DFT results

At the HSE06 level, SrSbAsO6 (P312) shows a computed band-gap energy of 5.1 eV.